First-principles data

N2H4 + Br → NH2NH + HBr reaction with all species adsorbed on Mo(321)
functional: harmonic transition-state theory on RPBE//rev-vdW-DF2
remark: a lower path, on which other bonds change too, may exist
log10 of the forward rate constant in s⁻¹ (200 °C, per site at unit coverages): -8.3
log10 of the forward rate constant in s⁻¹ (300 °C, per site at unit coverages): -4.5
log10 of the forward rate constant in s⁻¹ (400 °C, per site at unit coverages): -1.9
log10 of the backward rate constant in s⁻¹ (300 °C, per site at unit coverages): 9.5

Al(C2H5)3Cl + RuCl(CO)3 → Al(C2H5)2Cl + Ru(C2H5)Cl(CO)3 reaction with all species adsorbed on Al-terminated RuAl(100)
functional: harmonic transition-state theory on r²SCAN+rVV10//rev-vdW-DF2
remark: the same calculation in rev-vdW-DF2 missed its lab check on barriers; a pose with a barely broken bond is lower; the barrier may be too low, as DFT didn't follow the whole path; the barrier may be far too high, as the path may not begin at the reactant's lowest pose; an earlier saddle may be higher
log10 of the forward rate constant in s⁻¹ (200 °C, per site at unit coverages): -13.0
log10 of the forward rate constant in s⁻¹ (300 °C, per site at unit coverages): -8.3
log10 of the forward rate constant in s⁻¹ (400 °C, per site at unit coverages): -5.0

Mo(C6H6)(NH2)_ads → Mo(C6H6)_ads + NH2_ads on Mo2N(001) (β phase, Mo/N surface termination)
functional: harmonic transition-state theory on r²SCAN+rVV10//rev-vdW-DF2
remark: the same calculation in rev-vdW-DF2 missed its lab check on barriers
log10 of the forward rate constant in s⁻¹ (200 °C): 5.9
log10 of the forward rate constant in s⁻¹ (300 °C): 7.1
log10 of the forward rate constant in s⁻¹ (400 °C): 8.0
log10 of the backward rate constant in s⁻¹ (300 °C, per site at unit coverages): 9.3

dissociation of adsorbed CH2NH into adsorbed CHNH and adsorbed H on the Ru/Si-terminated (110) surface of CsCl-type RuSi
functional: harmonic transition-state theory on optB88-vdW//rev-vdW-DF2
remark: the same calculation in rev-vdW-DF2 missed its lab check on barriers
log10 of the forward rate constant in s⁻¹ (200 °C): 6.3
log10 of the forward rate constant in s⁻¹ (300 °C): 7.5
log10 of the forward rate constant in s⁻¹ (400 °C): 8.4
log10 of the backward rate constant in s⁻¹ (300 °C, per site at unit coverages): 7.1
log10 of the reaction probability per collision from the gas (300 °C): -0.8

reaction Rh(EtCp)(cod)* + O* → Rh(cyclo[CH2CH2CHCHCH2CHCHCH])(EtCp)* + OH* on Rh(211), cod: 1,5-cyclooctadiene
functional: harmonic transition-state theory on RPBE//rev-vdW-DF2
log10 of the forward rate constant in s⁻¹ (200 °C, per site at unit coverages): 5.0
log10 of the forward rate constant in s⁻¹ (300 °C, per site at unit coverages): 6.5
log10 of the forward rate constant in s⁻¹ (400 °C, per site at unit coverages): 7.6
log10 of the backward rate constant in s⁻¹ (300 °C, per site at unit coverages): -2.5

formation of Al(N(CH3)3)* and H* from AlH(N(CH3)3)* on the Al3Sc(111) surface terminated by Al and Sc atoms
functional: harmonic transition-state theory on optB88-vdW//rev-vdW-DF2
remark: the same calculation in rev-vdW-DF2 missed its lab check on barriers
log10 of the forward rate constant in s⁻¹ (200 °C): 10.1
log10 of the forward rate constant in s⁻¹ (300 °C): 10.6
log10 of the forward rate constant in s⁻¹ (400 °C): 11.0
log10 of the backward rate constant in s⁻¹ (300 °C, per site at unit coverages): 8.1

HCN* dissociation to CN* + H* on the Ti5Si3(0001) surface exposing both Si and Ti
functional: harmonic transition-state theory on r²SCAN+rVV10//rev-vdW-DF2
remark: the same calculation in rev-vdW-DF2 missed its lab check on barriers; run without spin, with rev-vdW-DF2's change with spin added; the program warned about an electronic state
log10 of the forward rate constant in s⁻¹ (200 °C): -4.9
log10 of the forward rate constant in s⁻¹ (300 °C): -1.7
log10 of the forward rate constant in s⁻¹ (400 °C): 0.6
log10 of the backward rate constant in s⁻¹ (300 °C, per site at unit coverages): -3.9
log10 of the reaction probability per collision from the gas (300 °C): 0.0

the reaction CCHC(C)O* → CCHCC* + O* on Ru(10-11)
functional: harmonic transition-state theory on r²SCAN+rVV10//rev-vdW-DF2
remark: the same calculation in rev-vdW-DF2 missed its lab check on barriers
log10 of the forward rate constant in s⁻¹ (200 °C): 0.5
log10 of the forward rate constant in s⁻¹ (300 °C): 2.6
log10 of the forward rate constant in s⁻¹ (400 °C): 4.2
log10 of the backward rate constant in s⁻¹ (300 °C, per site at unit coverages): -2.7